Calculated properties

dissociation of adsorbed Si3H8 into adsorbed SiH3SiH2 and SiH3 on the Ni/Si-terminated NiSi(111) surface bearing 1.3 N,N'-diisopropylacetamidinate (iPr-amd) per nm², 1.54 nm² cell, iPr-amd: N,N'-diisopropylacetamidinate | rev-vdW-DF2 (remark: this method missed its lab check on clean surfaces' barriers; the layer rearranges into a higher form than its reference, and a lower one may exist) | activation barrier for the back reaction starting from separately adsorbed products: 1.96 eV | transition-state energy relative to the gas-phase reactant: -0.01 eV
wurtzite GaN alloyed with Sr and Sn at 4.17% and 4.17% of the cation sites, respectively, zero stress, one Ga44Sr2Sn2N48 SQS supercell, best unconstrained minimum-energy path found for switching 48 f.u. | PBEsol (remark: not checked against measurements) | ΔE_sw (switching barrier): 97.5 meV per formula unit
bare GaN(10-10), band of the antisymmetric N-C stretch of CH3 bonded to N (mixed with the rock of CH3 bonded to N; the higher in wavenumber of 2 such; 2 modes per cell) at the reacting site after the step Hf(NMe2)4 → Hf(NMe2)3* + NMe2*, 1.0 nm² cell | PBEsol (remark: the product may have lower forms) | ω_harm (intensity-weighted mean): 1140 cm-1
HfO2:(Mg,Mo) in the polar Pca2₁ phase, on 3.12% and 3.12% of cation sites respectively, 0 GPa, Hf30MgMoO64 quasirandom supercell, single configuration | LDA (remark: not checked against measurements) | mean electronic dielectric constant: 5.31
β-Si3N4(0001) with surface densities of 6.0 nm⁻² for NH2 and 6.0 nm⁻² for NH, band of the symmetric N-H stretch of weakly hydrogen-bonded NH2 bonded to Hf and Si (2 modes per cell) at the reacting site after the step N-H* + N-Hf(NH2)3* → (N)2Hf(NH2)2* + NH3 (earlier: HfCl4 binds at N-H and loses Cl as HCl, then NH3 replaces the grafted group's Cl with NH2, releasing HCl (three times)), slab model with a cell area of 1.5 nm² | r2SCAN+rVV10 (remark: not checked against measurements; the product may have lower forms) | surface-normal component of the infrared intensity per cell: 2.3 km/mol
HfO2:(Mg,Nb) in the polar Pca2₁ phase, on 6.25% and 12.5% of cation sites respectively, mechanically free, single SQS configuration Hf26Nb4Mg2O64, uniform polarization flip, spacer layers turn polar and polar layers turn into spacers | r2SCAN (remark: the same calculation in r2SCAN+rVV10 missed its lab check; real films switch at far lower fields) | forward-switching intrinsic E_c, from the steepest gradient of the energy–polarization path: 12.2 MV/cm | intrinsic coercive field from max. dE/dP along the path, backward switching: 20.3 MV/cm
bixbyite indium oxide, arsenic substitutional on oxygen, total spin moment of 1 μB in the +2 charge state and 0 μB in the +1 charge state | HISS (remark: it has rearranged away from the named sites; one charge is never the lowest (negative U); the host also self-traps holes; such values missed their lab check) | vertical optical emission energy, defect to valence band, charge +1 before capture: 1.11 eV | optical ionization energy (vertical) for hole detrapping from charge +2: 2.89 eV
amorphous As2Se3, one NH3 molecule, at one cell's lowest site, centred 2.56 Å from the nearest atom of the undisturbed glass, closest contact N to As 2.50 Å, at rest | r2SCAN+rVV10 (remark: a learned potential made the glass) | maximum guest harmonic frequency in the frozen-host approximation: 3530 cm-1 | 2nd highest harmonic frequency from the guest-only partial Hessian: 3490 cm-1 | 3rd highest guest harmonic frequency in the frozen-host approximation: 3380 cm-1 | 4th highest harmonic vibrational wavenumber of the guest in the rigid glass: 1620 cm-1 | 5th highest harmonic vibrational wavenumber of the guest in the rigid glass: 1590 cm-1 | 6th highest harmonic vibrational wavenumber of the guest in the rigid glass: 1080 cm-1
pristine RuAl(110), ordered monolayer of the thiol C11H25NS (R-SH → RS* + ½ H2, R = 11-aminoundecyl), molecules packed at 5.32 per nm², 2 to a cell | BEEF-vdW on rev-vdW-DF2 geometries (remark: this kind of calculation missed its lab check; r2SCAN+rVV10's magnetism here may be an artefact; such changes were mostly too negative) | work function shift ΔΦ on coating: -0.64 eV
gaseous AlCl3(C2H4), name: trichloro(ethylene)aluminium | binary-encounter-Bethe (BEB) theory on G0W0 levels//ωB97X-D3(BJ) (remark: not checked against measurements) | energy of the electron-impact ionisation cross-section maximum: 68 eV
reaction of Al(CH3O)Cl2 with CH3OH to form Al(CH3O)2Cl and HCl in the gas phase | collision-limit rate theory on PBE0-D3(BJ)//ωB97X-D3(BJ) (remark: the same calculation in ωB97M-V missed its lab check on rates; no saddle was found, and the real rate may be far lower; the pair may be trapped as a complex) | upper limit to log₁₀ k at 100 °C (high-pressure limit, k in cm³ molecule⁻¹ s⁻¹): -14.0 | upper limit to log₁₀ k at 200 °C (high-pressure limit, k in cm³ molecule⁻¹ s⁻¹): -13.3 | upper limit to log₁₀ k at 300 °C (high-pressure limit, k in cm³ molecule⁻¹ s⁻¹): -12.8 | upper limit to log₁₀ k at 400 °C (high-pressure limit, k in cm³ molecule⁻¹ s⁻¹): -12.5
tungsten substituting for aluminum at the coincidence interface of NiAl(110) with body-centered cubic tantalum (110), substitutional solute, most open Al site, 0.70 nm² of interface per solute atom, 2:3 commensurate surface cells, in-plane rotation 0°, tantalum strained 0.1% and 0.1% | r2SCAN (remark: not checked against measurements; an idealized interface, with no sites tried inside the Ta) | solute segregation energy, referenced to a substitutional site in bulk NiAl (negative values favour segregation): -0.48 eV
N vacancy near the interface of SiO2 on Si3N4 (model 2), z = 0.0 Å into amorphous Si3N4, with z = 0 at interface 1 | HISS (remark: one site in one model; shallow levels aren't counted; the defect moves or rebonds away from this site; includes a wider rearrangement of the stack; its rebonding leaves an atom further out short of a bond) | equilibrium charge state for E_F = E_VBM of a-Si3N4: 3 e | stable charge state at the CBM of amorphous Si3N4: -1 e
otherwise clean Si(001)-2×1, strained by −3.0% in its plane, reaction SiH2Cl* → SiH2* + Cl* (decomposition of an adsorbed fragment; the group's Cl moves to a surface Si atom that is three or more bonds from its site, and its Si atom bonds to a surface Si atom that is two bonds from its site) at the two atoms of one dimer (Si-SiH2Cl and Si-Cl), 2.22 nm² cell | r2SCAN+rVV10 (remark: this method missed its lab check on barriers; a state with two lone dangling bonds may have a lower, spin-polarized form; the reference surface relaxed to a lower form) | E_a: 0.40 eV | activation energy of the reverse reaction: 0.93 eV
the reaction (CH3)2NNH2* → N(CH3)2* + NH2* on Ru(0001) precovered with 5.9 Cl per nm², 1.02 nm² cell | rev-vdW-DF2 (remark: this method missed its lab check on clean surfaces' barriers) | E_a from the adsorbed reactant: 0.59 eV | E_TS(covered) − E_TS(clean), both relative to the gas phase: 0.65 eV
ferroelectric Pca2_1 ZrO2(001) film sandwiched between Mo(110) electrodes under short-circuit conditions, 8 cation planes thick, bcc Mo strained to fit the film, abrupt single-domain model, polarization counted from cubic fluorite, with 1/2 O removed for each outermost cation at its top interface, polarized away from the top interface, planes counted from the interface that the polarization points away from | r2SCAN+rVV10 (remark: not checked against measurements) | average cation Bader charge in cation layer 7: 2.67 e | average cation Bader charge in cation layer 8: 2.25 e
N on O's site with added H near the interface of amorphous Al2O3 on amorphous InGaZn4O7, 2.2 Å into the amorphous InGaZn4O7 from interface 1 | TASK (remark: one site in one model; a metastable level in HSE06; the glass itself may hold the carrier; the passivant doesn't stay bonded at the defect; its depth differs with its charge; the same calculation in HSE06 missed its lab check) | thermodynamic charge-state transition energy (+1/0) measured from the valence band top of amorphous InGaZn4O7: 0.38 eV
pristine copper (111) substrate, surface Cu atom (bonded to 9 Cu, and to O of the adsorbate; 0.1 Å above the adsorbate-free surface's top heavy atom; one of 2 alike) beside reacted WO2Cl2 (split into ClO2W (on Cu) and Cl (on Cu)), surface coverage 1.14 nm⁻² | r2SCAN ΔSCF on r2SCAN+rVV10 geometries (remark: its lab check passed, but had no case like this; other products may be lower) | Cu 2p3/2 core-level binding energy relative to E_F (calibrated against one experimental peak): 932.65 eV | E_B(Cu 2p3/2) − E_B(substrate Cu 2p3/2): -0.15 eV | initial-state part of BE(Cu 2p3/2) − BE(substrate Cu 2p3/2): -0.11 eV | final-state relaxation term in BE(Cu 2p3/2) − BE(substrate Cu 2p3/2): -0.04 eV
amorphous In-Ga-Zn oxide (In:Ga:Zn = 1:1:4), In atom (neighbours O at 2.11, 2.12, 2.14, 2.18 and 2.24 Å; nearest metal Zn at 3.13 Å; 2.67 Å from the defect) at interstitial H (charge +1; as a hydroxyl; nearest metals Zn at 2.4 Å, Zn at 2.4 Å, Zn at 2.4 Å, Zn at 2.6 Å and In at 2.7 Å) | r2SCAN (remark: such values missed their lab check, which had only other elements; a learned potential made the glass; includes a lasting rearrangement of the glass) | ¹¹⁵In nuclear quadrupole coupling constant (C_Q): 276 MHz | electric field gradient asymmetry parameter: 0.30
2H-tungsten diselenide, rhenium substitutional on tungsten, total spin moment of 0 μB in the +1 charge state and 1 μB in the 0 charge state | HSE06 (remark: such values missed their lab check) | Franck–Condon relaxation energy in charge state +1 after a vertical transition from charge state 0: 0.29 eV | Huang–Rhys factor S for relaxation in charge state +1 from the geometry of charge state 0: 20 | 1D effective phonon energy ħΩ, charge +1, +1/0 CCD: 15 meV | Franck–Condon relaxation energy in charge state 0 after a vertical transition from charge state +1: 0.18 eV | Huang–Rhys factor S for relaxation in charge state 0 from the geometry of charge state +1: 13 | 1D effective phonon energy ħΩ, charge 0, +1/0 CCD: 14 meV
am-HfO2 with a surface OH concentration of 6.7 per nm², C atom (in a molecule with no bond to the surface; bonded to H and 2 C; one of 2 alike) of intact adsorbed pyrrole, surface coverage 0.84 nm⁻² | r2SCAN ΔSCF on r2SCAN+rVV10 geometries (remark: its lab check passed, but had no case like this; one small patch, and a learned potential made the glass) | E_B(C 1s) (adsorbate-free surface E_vac = 0, calibrated to one experimental line): 289.08 eV
the aqueous cleavage of the W-O bond of WO2(OH)-OWO2OH (a cluster model of WO3) by Cl⁻, 3 further explicit waters, etchant at 1 mol/L, a path on which the metal first binds the new group | ωB97M-V/SMD//B3LYP-D4 (remark: this method missed its lab check; no saddle was found, so a constrained structure stands in for it; includes the metal's uptake of water; the metal may hold too few waters; forms with a further bridge, which can be much lower, were left out) | electronic energy of TS2 (W-O bond cleavage) relative to the separated reactants: -79.2 kJ mol⁻¹
6-cation-layer (100) free-standing slab of AlN in the body-centred tetragonal (P42/mnm) phase, orientation referred to a 5.3 Å × 5.3 Å × 3.1 Å cell, 2×1 periodic cell, after adsorption of 3 H2O per 33 Å² on each face | one-shot HSE06 on r2SCAN+rVV10 orbitals and geometries (remark: this method missed its lab check; sensitive to the arrangement of H; the k-mesh can miss a band edge) | IP (bulk VBM, average of both sides): 6.05 eV
bilayer of ZrSSe (Se-Zr-S from the bottom) on ZrSSe (S-Zr-Se from the bottom) sliding from AbC AcB to AbC BaC stacking, atomic planes listed from the bottom, A/B/C for anions and a/b/c for cations | r2SCAN+rVV10 (remark: not checked against measurements) | formation energy of a shear domain wall within the FK model: 0.662 eV/nm | tensile domain wall energy (Frenkel-Kontorova model): 1.046 eV/nm | tensile domain-wall width w from the Frenkel-Kontorova (FK) model: 7.16 nm